First-principles data

BEEF-vdW on rev-vdW-DF2 geometries run on (001) face of bare monoclinic HfO₂, ordered monolayer of the carboxylic acid C7HF5O2 (R-COOH → RCOO* + H*, R = pentafluorophenyl, H* on a surface anion) (remark: this kind of calculation missed its lab check; at one density or more, includes a rearrangement of the surface; at one density or more, the reference surface relaxed to a lower form) finished: surface density that minimises the energy per adsorbed molecule (1.9, 2.53 and 3.79 compared) = 1.90 molecules/nm²
ωB97X-D3(BJ) run on WBr₄F···HF precursor complex on the gas-phase protolysis pathway to WBr₃F₂ + HBr, spin doublet finished: entropy difference ΔS vs. free reactants (298 K, 1 bar) = -123.6 J/(mol K), Hirshfeld charge of the first reactant fragment = -0.12 e, fragment spin population of reactant 1 = 0.99
rev-vdW-DF2 run on hydroxylated α-Al₂O₃(0001) surface with 15.3 bridging OH groups per nm², band of the bend of OH bonded to two Al and Hf (mixed with the bend of OH bonded to two Al; the higher in wavenumber of 2 such; one mode per cell) at the reacting site before the step O-H* + (O)2HfCl2* → (O)3HfCl* + HCl (earlier: HfCl4 binds at O-H and loses Cl as HCl, then the grafted group loses Cl as HCl to another O-H), 1.4 nm² per periodic cell (remark: such values missed their lab check in r2SCAN+rVV10) finished: harmonic wavenumber = 829 cm-1
PBEsol ΔSCF on r2SCAN+rVV10 geometries run on hydroxylated bixbyite In2O3(111), with 3.4 bridging OH per nm², surface In atom (bonded to 5 O, and to O of the adsorbate; 1.4 Å below the adsorbate-free surface's top heavy atom; one of 2 alike) beside reacted HCOOH (split into CHO2 (on In) and H (on O)), coverage 0.56 per nm² (remark: its calibration, in a metal, may not carry over; other products may be lower) finished: In 3d5/2 binding energy (referenced to the vacuum level of the adsorbate-free surface, calibrated to one measured line) = 448.45 eV
r2SCAN run on amorphous ternary oxide containing indium and gallium in a mole ratio of 3 to 1, O atom (bonded to 4 In; to 3 In and 1 Ga without the defect; 3.28 Å from the defect) at interstitial H (charge -1; as H on metal; nearest metals In at 1.7 Å, In at 2.1 Å, In at 2.9 Å, Ga at 3.0 Å and In at 3.6 Å) (remark: such values missed their lab check; a learned potential made the glass; usually not the lowest form at this charge; includes a lasting rearrangement of the glass) finished: ¹⁷O QCC (C_Q) = -2.48 MHz, asymmetry parameter η of the electric field gradient tensor = 0.51
rev-vdW-DF2 run on (101) surface of α-cristobalite SiO₂ with 4.9 Q³ silanols/nm², band of the La-O stretch of OH bonded to La (one mode per cell) at the reacting site before the step La-O-H* + HfCl4 → La-O-HfCl3* + HCl (earlier: LaCp3 binds at O-H and loses Cp as CpH, then H2O replaces the grafted group's Cp with OH, releasing CpH (twice)), 1.6 nm² per periodic cell (remark: not checked against measurements; other bonds also changed, which the equation doesn't show; less sure, as it couples to atoms that were held) finished: IR intensity per cell with the field normal to the surface = 120 km/mol
PBEsol on HSE06 geometries run on wurtzite GaN in P63mc, B on Ga's site next to Zn on Ga's site, charge 0, spin 1/2, about C1 symmetry, nucleus: Ga with 4 N at 1.92 to 1.94 Å, 1.93 Å from the atom with the most spin (remark: the isotropic part lacks core polarization) finished: A_iso(⁶⁹Ga) = -82.1 MHz, ⁶⁹Ga anisotropic hyperfine parameter b (A∥ = a + 2b) = -1.81 MHz
rev-vdW-DF2 run on the reaction CH3NCH2* → CH3NCH* + H* on Si-terminated Mo5Si3(110) (remark: this method missed its lab check; the barrier may be too low, as DFT didn't follow the whole path) finished: forward barrier E_a,fwd, referenced to the adsorbed reactant = 1.14 eV, E_a,app (from the gas-phase reactant) = -1.15 eV